First-principles data

According to PBE, trigonal ordered AlP0.5As0.5(11-20) surface (space group No. 156) (9.8 Å thick film) (remark: doubtful: it includes the strain energy of another functional's geometry) has a surface energy of 0.72 J/m².